dissociative electron attachment to gas-phase (CuBr)2 yielding CuBr⁻ and CuBr; r2SCAN-D4//ωB97X-D3(BJ) (remark: not checked against measurements); thermochemical threshold energy at 0 K 0.89 eV
dissociation of CH3CH2CH2CH3* into CH3CH2CH2CH2* and H* on Si-terminated hexagonal MoSi2(10-11); RPBE//rev-vdW-DF2 (remark: not checked against measurements); reaction energy (each species adsorbed separately) -0.01 eV
gaseous AlMe2(CH2SiMe3)⁺, doublet, cation of: dimethyl(trimethylsilylmethyl)aluminium; ωB97X-D3(BJ); zero-point energy 5.688 eV
amorphous In-Ga-Zn oxide (In:Ga:Zn = 1:1:4), O atom (bonded to 1 In and 3 Zn; 3.79 Å from the defect) at an O vacancy holding one H (charge -1; as H on metal; the missing O was bonded to 4 Zn; nearest metals Zn at 1.1 Å, Zn at 1.6 Å, Zn at 2.2 Å, Zn at 3.2 Å and Zn at 3.3 Å); HSE06 on r2SCAN geometries (remark: such values missed their lab check; a learned potential made the glass; metals trap two of the electrons, and in HSE06 such forms are almost never as stable as charge +1; includes a lasting rearrangement of the glass); quadrupole coupling C_Q of ¹⁷O -1.39 MHz
In-Ga-Zn oxide (amorphous, 4:2:3 metal atomic ratio), O atom (bonded to 1 In, 1 Ga and 1 Zn; 3.68 Å from the defect) at an O vacancy holding two H (charge 0; as two H on metals; the missing O was bonded to 2 In and 2 Ga; nearest metals Ga at 1.7 Å, Ga at 2.2 Å, In at 2.4 Å, In at 2.4 Å and Zn at 3.6 Å); r²SCAN (remark: not checked against measurements; a learned potential made the glass; with the core hole its sign may differ); initial-state O 1s binding-energy shift (relative to its element's mean in the defect-free film) -0.15 eV; initial-state O 1s binding-energy shift (relative to the same atom without the defect) -0.02 eV
tetragonal (P4mm) PbZr0.5Ti0.5O3(001) sandwiched between short-circuited Al(001) electrodes, 17 cation planes thick, ending in PbO, ordered alloy, fcc Al strained to fit the film, abrupt single-domain model; PBEsol with a finer k-mesh on r2SCAN+rVV10 geometries (remark: the same calculation in r2SCAN+rVV10 missed its lab check; an electrode reconstructed; includes any change in the interface's bonding); change in the electron barrier on polarization switching (pointing away from the electrode minus toward it) 0.63 eV
Os (space group P63/mmc), free-standing 4.97 nm thick (0001) film, 23 atomic layers; r²SCAN; relaxed interlayer spacing (layers 1 and 2 from the top) 2.077 Å; relaxed interlayer spacing (layers 2 and 3 from the top) 2.159 Å; relaxed interlayer spacing (layers 3 and 4 from the top) 2.180 Å
hydroxyl-covered (111) facet of bixbyite-structured In2O3 carrying 3.4 bridged OH groups per square nanometer, after taking up 2.3 HCl per square nanometer, cell area 1.78 nm²; rev-vdW-DF2//r2SCAN+rVV10 (remark: a rebuilt layer, which a real surface needn't reach); shift of the vacuum level from the unmodified surface (against the potential deep in the slab) 0.99 eV